Simulation summary

According to DFT-PBEsol, rhombohedral EuOH (R-3m, No. 166) (ε_biax = -4.5% in the (0001) plane) has a strain perpendicular to the (0001) plane of 3.373 %.
According to DFT-r2SCAN, Sc2GaN3 (P-3m1) (+1% biaxial strain in the (0001) plane) has a strain perpendicular to the (0001) plane of -0.440 %.
At the DFT-r2SCAN level, rhombohedral YSc2In2N5 (R-3m, No. 166) (ε_biax = -1.5% in the (0001) plane) shows a strain perpendicular to the (0001) plane of 0.795 %.
At the r²SCAN+D3(BJ) level, 2H-TaS2 (ε_biax = +1.5% in the (0001) plane) shows a strain perpendicular to the (0001) plane of -0.412 %.
According to DFT-r2SCAN, MgYAu2Cd2 (P-3m1) (+1% biaxial strain in the (0001) plane) has a strain perpendicular to the (0001) plane of -0.810 %.
At the DFT-r2SCAN level, rhombohedral Mn (R-3m, No. 166) (ε_biax = -1% in the (0001) plane) shows a strain perpendicular to the (0001) plane of 0.621 %.
At the DFT-HSE06 level, trigonal In3AlAs4 (P3m1, No. 156) (ε_biax = +0.75% in the (0001) plane) shows a strain perpendicular to the (0001) plane of -0.370 %.
At the DFT-r2SCAN level, rhombohedral GaAl3N4 (R-3m, No. 166) (ε_biax = -2% in the (0001) plane) shows a strain perpendicular to the (0001) plane of 0.402 %.
According to DFT-HSE06, Ga3Al2BAs6 (P3m1) (+0.8% biaxial strain in the (0001) plane) has a strain perpendicular to the (0001) plane of -0.342 %.
According to DFT-r2SCAN, hexagonal K2HfH6 (P-62m, No. 189) (ε_biax = +0.5% in the (0001) plane) has a strain perpendicular to the (0001) plane of -0.094 %.
At the DFT-r2SCAN level, trigonal InGaAlP3 (P3m1, No. 156) (ε_biax = +0.5% in the (0001) plane) shows a strain perpendicular to the (0001) plane of -0.243 %.
At the DFT-r2SCAN level, rhombohedral CuGaW2O6 (R3, No. 146) (ε_biax = +0.8% in the (0001) plane) shows a strain perpendicular to the (0001) plane of -0.713 %.
At the HSE06+D3 level, hexagonal Ga2TeS (P63mc, No. 186) (ε_biax = +0.8% in the (0001) plane) shows a strain perpendicular to the (0001) plane of -0.206 %.
According to DFT-r2SCAN, CsK2InCl6 (R3) (+1% biaxial strain in the (0001) plane) has a strain perpendicular to the (0001) plane of -1.341 %.
According to DFT-HSE06, trigonal Na2LiRhH6 (P-3m1, No. 164) (ε_biax = -0.8% in the (0001) plane) has a strain perpendicular to the (0001) plane of -0.136 %.
At the DFT-r2SCAN level, trigonal GaAl2P2As (P3m1, No. 156) (ε_biax = +2.25% in the (0001) plane) shows a strain perpendicular to the (0001) plane of -1.023 %.
According to r²SCAN+rVV10, WTe2 (R3m) (+1.5% biaxial strain in the (0001) plane) (remark: doubtful: two programs disagree under rev-vdW-DF2) has a strain perpendicular to the (0001) plane of -1.013 %.
According to DFT-r2SCAN, delafossite PdCoO2 (R-3m, No. 166) (ε_biax = -1.2% in the (0001) plane) has a strain perpendicular to the (0001) plane of 0.565 %.
At the DFT-r2SCAN level, hexagonal BaZnGe (P63/mmc, No. 194) (ε_biax = +0.8% in the (0001) plane) shows a strain perpendicular to the (0001) plane of -0.583 %.
According to DFT-r2SCAN, Mg2Hg3Se3Te2 (R3m) (+3% biaxial strain in the (0001) plane) has a strain perpendicular to the (0001) plane of -2.437 %.
At the DFT-r2SCAN level, Pb2SnSTe2 (P3m1) (-0.8% biaxial strain in the (0001) plane) shows a strain perpendicular to the (0001) plane of 0.960 %.
According to DFT-r2SCAN, Hg2Zn3Se4Te (R3m) (-1% biaxial strain in the (0001) plane) has a strain perpendicular to the (0001) plane of 0.734 %.
At the DFT-r2SCAN level, trigonal InAl2NAs2 (P3m1, No. 156) (ε_biax = +1.5% in the (0001) plane) shows a strain perpendicular to the (0001) plane of -0.732 %.
At the r²SCAN+D3(BJ) level, trigonal InGaSSe (P3m1, No. 156) (ε_biax = -0.75% in the (0001) plane) shows a strain perpendicular to the (0001) plane of 0.592 %.
According to DFT-r2SCAN, rhombohedral KNa2Au3SbP (R3m, No. 160) (ε_biax = +1.6% in the (0001) plane) has a strain perpendicular to the (0001) plane of -1.256 %.
According to DFT-r2SCAN, hexagonal ScCuSi (P63/mmc, No. 194) (ε_biax = -0.8% in the (0001) plane) has a strain perpendicular to the (0001) plane of 1.104 %.
According to DFT-r2SCAN, gamma-MoC (ε_biax = -1% in the (0001) plane) has a strain perpendicular to the (0001) plane of 0.394 %.
At the DFT-r2SCAN level, trigonal YAgSeS (P3m1, No. 156) (ε_biax = +0.5% in the (0001) plane) shows a strain perpendicular to the (0001) plane of -0.472 %.
At the DFT-r2SCAN level, Al2Tl2SSe3 (P3m1) (-1% biaxial strain in the (0001) plane) shows a strain perpendicular to the (0001) plane of 0.579 %.
According to DFT-r2SCAN, trigonal Sr3TiAl2O9 (P-3m1, No. 164) (ε_biax = +0.5% in the (0001) plane) has a strain perpendicular to the (0001) plane of -0.310 %.
According to DFT-r2SCAN, rhombohedral MgCdS2 (R3m, No. 160) (ε_biax = -1.5% in the (0001) plane) has a strain perpendicular to the (0001) plane of 1.270 %.
At the r²SCAN+rVV10 level, hexagonal W3MoSe8 (P-6m2, No. 187) (ε_biax = -1.2% in the (0001) plane) shows a strain perpendicular to the (0001) plane of 0.563 %.